antimony on the boron site in freestanding monolayer h-BN by r²SCAN+rVV10 (remark: depends on the cell's size; not checked against measurements) -> neutral-defect formation energy with μ_Sb from solid Sb and μ_B from α-B 4.64 eV
alpha-cristobalite SiO2 (101) surface, single silanol coverage 4.9 /nm², reaction O-Si(nPr)(OMe)2* + H2O → O-Si(nPr)(OH)(OMe)* + MeOH (co-reactant's ligand exchange; following O-H* + Si(nPr)(OMe)3 → O-Si(nPr)(OMe)2* + MeOH; the grafted Si is bonded to one O of the surface), periodic surface cell, 1.63 nm² by ωB97M-V//r²SCAN+rVV10 (remark: r2SCAN+rVV10 missed its lab check on barriers; a higher saddle may lie on the way) -> barrier height referenced to the adsorbed state 1.49 eV, ETS − E(separated reactants) 0.83 eV, Eb,rev referenced to the adsorbed products 1.24 eV
the reaction cyclo[C(C(CH2)2)CH(O)CHC(CH2)CHCH]* + O* → cyclo[C(C(CH2)2)CH(O)CHC(CH)CHCH]* + OH* on Ru(0001) by optB88-vdW//rev-vdW-DF2 (remark: the same calculation in rev-vdW-DF2 missed its lab check) -> Ea relative to separately adsorbed reactants 2.04 eV
Si(100)-(2×1):H with one H per dimer atom, reaction Si-H* + HfI4 → Si-HfI3* + HI, 1.18 nm² supercell, gas pressure 10 Pa by transition-state theory on optB88-vdW//r²SCAN+rVV10 (remark: r2SCAN+rVV10 missed its lab check on sticking probabilities; with estimated vibrations) -> log10 of the net rate per site in s⁻¹ at 150 °C, ignoring competing reactions -14.8, log10 of the net rate per site in s⁻¹ at 250 °C, ignoring competing reactions -12.3, log10 of the net rate per site in s⁻¹ at 350 °C, ignoring competing reactions -10.6, log10 of the net rate per site in s⁻¹ at 450 °C, ignoring competing reactions -9.3
the reaction CH3C* + O* → CH2C* + OH* on Ir(111) by optB88-vdW//rev-vdW-DF2 (remark: not checked against measurements) -> reaction energy E_rxn, non-interacting separate adsorbates 0.51 eV
wurtzite AlN, interstitial tungsten, neutral defects, 1 × 10²⁰ cm⁻³, directionally averaged by PBEsol (partly with r²SCAN force constants) + T-matrix and Boltzmann transport (remark: the same calculation in r2SCAN missed its lab check; from a small supercell, whose images affect the defect strongly) -> κL (300 K, massless defect, IFC perturbation only) 164 W/m-K
PF3(a) → PF2(a) + F(a) on the Rh(111) facet by harmonic transition-state theory on RPBE//rev-vdW-DF2 -> log10(kf/s⁻¹) at 200 °C 0.5, log10(kf/s⁻¹) at 300 °C 2.7, log10(kf/s⁻¹) at 400 °C 4.2, log10 of the reverse rate constant in s⁻¹ at 300 °C, per site at unit coverages 7.5, log10 of the reactive sticking coefficient at 300 °C -4.1
gas-phase reaction Ni(tmeda)Cl2 → Ni(tmeda)Cl + Cl, tmeda: tetramethylethylenediamine by a collision-limit estimate on CCSD(T)//PBE0-D3(BJ) with Lindemann falloff (remark: not checked against measurements) -> log10 of the upper limit to the rate constant in s⁻¹ at 300 °C in 100 Pa of N2 -14.0
clean W(110), surface W atom (bonded to H and 10 W, and to C and Hf of the adsorbate; 0.1 Å above the adsorbate-free surface's top heavy atom; one of 3 alike) beside reacted HfCp2Me2 (split into C10H10Hf (on W) and 2 × CH3 (on W)), at a coverage of 0.88/nm² by r²SCAN ΔSCF on r²SCAN+rVV10 geometries (remark: its lab check passed, but had no case like this; other products may be lower) -> W 4f7/2 BE (vs. EF, one-point calibration to experiment) 31.18 eV, W 4f7/2 binding energy shift relative to the substrate peak -0.21 eV, W 4f7/2 BE shift from the substrate line (initial-state part only) -0.11 eV, relaxation contribution to the W 4f7/2 chemical shift with respect to the substrate peak -0.10 eV
free-standing (010) slab of polar orthorhombic (Pca21) ZrO2 with 6 cation layers, bulk P ∥ c, 2×1 cell, adsorbate-free by r²SCAN+rVV10 (remark: not checked against measurements) -> vertical distance from cation layer 1 to cation layer 2, counted from the surface and averaged over the upper and lower faces 2.448 Å, vertical distance from cation layer 2 to cation layer 3, counted from the surface and averaged over the upper and lower faces 2.685 Å, vertical distance from cation layer 3 to cation layer 4, counted from the surface and averaged over the upper and lower faces 2.371 Å
a-InGaZnO4, O atom (bonded to 3 In and 1 Ga; to 3 In without the defect; 2.81 Å from the defect) at interstitial H (charge +1; as a hydroxyl; nearest metals In at 2.5 Å, In at 2.7 Å, In at 2.7 Å, Ga at 2.7 Å and Ga at 2.8 Å) by HSE06 on r²SCAN geometries (remark: such values missed their lab check; a learned potential made the glass) -> ¹⁷O quadrupolar coupling constant C_Q 3.24 MHz
clean Mo(110), C atom (bonded to 3 H and C) of intact adsorbed BuOH, at a coverage of 0.89/nm² by r²SCAN on r²SCAN+rVV10 geometries (remark: the hole is probably overscreened in this small cell) -> Bader charge on core-ionised C, counting the hole's positive charge -1.11 e, ΔN_Bader of the adsorbate (core-hole state minus ground state, overestimates charge transfer) 0.33
bare alpha-Al2O3 (0001), C atom (in C4H12NSi; bonded to 3 H and Si; C-Si 1.84 Å) of the adsorbed product of the step SiMe2(NMe2)2 → SiMe2(NMe2)* + NMe2*, at a coverage of 0.73/nm² by HSE06 ΔSCF on r²SCAN+rVV10 geometries (remark: not checked against measurements; the product may have lower forms) -> C 1s binding energy shift relative to C bonded to 3 H and one Si in gas-phase SiMe2(NMe2)2 -1.01 eV
β-Si3N4 in P63/m, No. 176, nitrogen antisite on the silicon site, charge +1, atom: N with 4 N at 1.51 to 1.54 Å, part of the defect by PBEsol ΔSCF on r²SCAN geometries (remark: such values missed their lab check; less sure, as charge may have moved towards the hole) -> N 1s core-level binding energy shift relative to the average over N sites in the perfect crystal 7.96 eV
gaseous Ta(NtBu)(NMe2), name: (tert-butylimido)(dimethylamido)tantalum by ωB97M-V without VV10//ωB97X-D3(BJ) -> total dipole moment 2.38 D
bare Cu(100), ordered monolayer of the phosphonic acid C6H7O3P (R-PO(OH)2 → RPO3* + H2, R = phenyl) by r²SCAN+rVV10 on rev-vdW-DF2 geometries (remark: this kind of calculation missed its lab check) -> coverage Γ of lowest E per molecule (tested at 3.94, 4.51 and 5.26) 3.94 molecules/nm²